Compound; Theory; Remark; ΔE_rxn (species adsorbed separately) [eV]
reaction Al(N(CH3)2)2(CH3)* → Al(N(CH3)2)(CH3)* + N(CH3)2* on Al-terminated Al3Ti(110); rev-vdW-DF2; this method puts whole depositions too far uphill; -0.02